DFT results

With CCSD(T)//ωB97X-D3(BJ), we obtain for the gas-phase fragmentation of Au(OH) into atomic gold and OH (remark: not checked against measurements) a bond dissociation energy at 0 K of 2.37 eV. With r²SCAN-D4//ωB97X-D3(BJ), we obtain for the gas-phase dissociation FeMe → Fe + CH3 (remark: not checked against measurements) a bond dissociation energy at 0 K of 2.11 eV. Calculations on the gas-phase dissociation OCH2CF3 → CF3CHO + H (parent molecule: 2,2,2-trifluoroethoxyl radical) with PBE0-D3(BJ)//ωB97X-D3(BJ) (remark: not checked against measurements) yield a bond dissociation energy at 0 K of 1.15 eV. With r²SCAN-D4//ωB97X-D3(BJ), we obtain for the gas-phase dissociation BMeBr2 → BMeBr + Br (remark: not checked against measurements) a bond dissociation energy at 0 K of 4.29 eV. With B2GP-PLYP-D3(BJ)//ωB97X-D3(BJ), we obtain for the gas-phase dissociation CH2FCH2 → C2H4 + F (parent molecule: 2-fluoroethyl radical) (remark: not checked against measurements) a bond dissociation energy at 0 K of 1.98 eV. With PBE0-D3(BJ)//ωB97X-D3(BJ), we obtain for the gas-phase dissociation i-C3F7CN → CF3CF(CF2)CN + F (parent molecule: heptafluoroisobutyronitrile) (remark: not checked against measurements) a bond dissociation energy at 0 K of 5.11 eV. With r²SCAN-D4//ωB97X-D3(BJ), we obtain for the dissociation of gaseous Pt(CO)2(PF3) into Pt(CO)(PF3) and CO (remark: not checked against measurements) a bond dissociation energy at 0 K of 1.39 eV. With r²SCAN-D4//ωB97X-D3(BJ), we obtain for the unimolecular decomposition of FeH(CO)3(g) to Fe(CO)3(g) and H(g) (remark: not checked against measurements) a bond dissociation energy at 0 K of 2.59 eV. Calculations on the gas-phase dissociation SnCl3(OSiMe3) → SnCl3 + OSiMe3 with ωB97M-V//ωB97X-D3(BJ) (remark: not checked against measurements) yield a bond dissociation energy at 0 K of 3.88 eV. With B2GP-PLYP-D3(BJ)//ωB97X-D3(BJ), we obtain for the gas-phase dissociation 1,3,5-C6H3F3 → C6H3F2 (SMILES Fc1c[c]cc(F)c1) + F (parent molecule: 1,3,5-trifluorobenzene) (remark: not checked against measurements) a bond dissociation energy at 0 K of 5.37 eV. Calculations on the unimolecular decomposition of SnF4(NH3)(g) to SnF3(NH3)(g) and F(g) with B2GP-PLYP-D3(BJ)//ωB97X-D3(BJ) (remark: not checked against measurements) yield a bond dissociation energy at 0 K of 4.75 eV. With PBE0-D3(BJ)//ωB97X-D3(BJ), we obtain for the dissociation of gaseous Sb(SH)3 into Sb(SH)2 and SH (remark: not checked against measurements) a bond dissociation energy at 0 K of 2.55 eV. With ωB97M-V//ωB97X-D3(BJ), we obtain for the gas-phase dissociation Ru(dmbd)(CO)3 → Ru(dmbd)(CO)2 + CO (dmbd: 2,3-dimethylbutadiene) (remark: not checked against measurements) a bond dissociation energy at 0 K of 1.65 eV. Calculations on the dissociation of gaseous HOCO into CO and OH (parent molecule: hydroxyformyl radical) with B2GP-PLYP-D3(BJ)//ωB97X-D3(BJ) (remark: not checked against measurements) yield a bond dissociation energy at 0 K of 1.07 eV. Calculations on the dissociation of gaseous CH3CF2 into CF2 and CH3 (parent molecule: 1,1-difluoroethyl radical) with B2GP-PLYP-D3(BJ)//ωB97X-D3(BJ) (remark: not checked against measurements) yield a bond dissociation energy at 0 K of 2.60 eV. With B2GP-PLYP-D3(BJ)//ωB97X-D3(BJ), we obtain for the gas-phase dissociation Nb(OMe) → Nb + OCH3 (remark: not checked against measurements) a bond dissociation energy at 0 K of 4.32 eV. Calculations on the gas-phase dissociation ZnMe(CH2Ph) → Zn(CH2Ph) + CH3 with PBE0-D3(BJ)//ωB97X-D3(BJ) (remark: not checked against measurements) yield a bond dissociation energy at 0 K of 2.93 eV. With r²SCAN-D4//ωB97X-D3(BJ), we obtain for the unimolecular decomposition of SiHI2(g) to SiHI(g) and I(g) (remark: not checked against measurements) a bond dissociation energy at 0 K of 2.22 eV. With r²SCAN-D4//ωB97X-D3(BJ), we obtain for the unimolecular decomposition of LaOF(g) to LaF(g) and O(g) (remark: not checked against measurements) a bond dissociation energy at 0 K of 7.35 eV. With B2GP-PLYP-D3(BJ)//ωB97X-D3(BJ), we obtain for the gas-phase dissociation ZrI → Zr + I (remark: not checked against measurements; includes a large, rough spin-orbit shift; a ground state's spin is unsure; an atom's spin-orbit lowering may be too small) a bond dissociation energy at 0 K of 3.32 eV. With CCSD(T)//ωB97X-D3(BJ), we obtain for the gas-phase dissociation Ga(OAc) → Ga + OAc (remark: not checked against measurements) a bond dissociation energy at 0 K of 4.76 eV. Calculations on the dissociation of gaseous NbO2(OH) into NbO2 and OH with B2GP-PLYP-D3(BJ)//ωB97X-D3(BJ) (remark: not checked against measurements) yield a bond dissociation energy at 0 K of 4.88 eV. Calculations on the unimolecular decomposition of CHCl2Br(g) to CHClBr(g) and Cl(g) with B2GP-PLYP-D3(BJ)//ωB97X-D3(BJ) (remark: not checked against measurements) yield a bond dissociation energy at 0 K of 3.08 eV. With PBE0-D3(BJ)//ωB97X-D3(BJ), we obtain for the unimolecular decomposition of NiOI(g) to NiI(g) and O(g) (remark: not checked against measurements; the double hybrid and the other functionals disagree) a bond dissociation energy at 0 K of 3.22 eV.